Calculated properties

At the PBEsol on r2SCAN geometries level, substitutional B on the Zr site in amorphous Zr41Si11N48 (site average) (remark: not checked against measurements; a learned potential made the glass; some hops differ from the host atom's; some hops don't start from their lowest state; sites were chosen for an easy hop of the host's atom) shows an attractive interaction energy with a neighbouring Zr vacancy (negative if repulsive) of -0.04 eV and a Q − Q_self for the vacancy hop, with Zr as the self-diffusing atom (barrier difference less binding) of -0.87 eV.
At the PBEsol on r2SCAN geometries level, Pt on Zr's site in amorphous ZrB2 (mean over sites) (remark: not checked against measurements; a learned potential made the glass; some hops differ from the host atom's; sites were chosen for an easy hop of the host's atom) shows an attractive interaction energy with a neighbouring Zr vacancy (negative if repulsive) of 0.40 eV.
At the PBEsol on r2SCAN geometries level, substitutional Nb on the Zr site in amorphous ZrB2 (site average) (remark: not checked against measurements; a learned potential made the glass; sites were chosen for an easy hop of the host's atom) shows an attractive interaction energy with a neighbouring Zr vacancy (negative if repulsive) of -0.06 eV, a vacancy exchange barrier with a neighboring Zr vacancy of 2.03 eV and a Q − Q_self for the vacancy hop, with Zr as the self-diffusing atom (barrier difference less binding) of 0.69 eV.
According to RPBE on r2SCAN geometries, substitutional K on the Zr site in amorphous Zr41Si11N48 (site average) (remark: not checked against measurements; a learned potential made the glass; only 2 sites gave a value; sites were chosen for an easy hop of the host's atom) has an attractive interaction energy with a neighbouring Zr vacancy (negative if repulsive) of 0.00 eV, a vacancy exchange barrier with a neighboring Zr vacancy of 0.59 eV and a Q − Q_self for the vacancy hop, with Zr as the self-diffusing atom (barrier difference less binding) of -1.56 eV.
At the PBEsol on r2SCAN geometries level, substitutional V on the Zr site in amorphous Ni50Zr50 (site average) (remark: not checked against measurements; a learned potential made the glass; only 1 site gave a value; sites were chosen for an easy hop of the host's atom) shows an attractive interaction energy with a neighbouring Zr vacancy (negative if repulsive) of -0.13 eV and a vacancy exchange barrier with a neighboring Zr vacancy of 0.68 eV.
At the PBEsol on r2SCAN geometries level, substitutional In on the Zr site in amorphous Ni50Zr50 (site average) (remark: not checked against measurements; a learned potential made the glass; only 2 sites gave a value; sites were chosen for an easy hop of the host's atom) shows an attractive interaction energy with a neighbouring Zr vacancy (negative if repulsive) of 0.01 eV and a vacancy exchange barrier with a neighboring Zr vacancy of 0.25 eV.
According to PBEsol on r2SCAN geometries, substitutional Sn on the Zr site in amorphous Ni50Zr50 (site average) (remark: not checked against measurements; a learned potential made the glass; only 2 sites gave a value; sites were chosen for an easy hop of the host's atom) has an attractive interaction energy with a neighbouring Zr vacancy (negative if repulsive) of 0.01 eV and a vacancy exchange barrier with a neighboring Zr vacancy of 0.27 eV.
According to RPBE on r2SCAN geometries, substitutional Be on the Zr site in amorphous ZrB2 (site average) (remark: not checked against measurements; a learned potential made the glass; some hops differ from the host atom's; sites were chosen for an easy hop of the host's atom) has an attractive interaction energy with a neighbouring Zr vacancy (negative if repulsive) of 0.17 eV and a Q − Q_self for the vacancy hop, with Zr as the self-diffusing atom (barrier difference less binding) of -1.23 eV.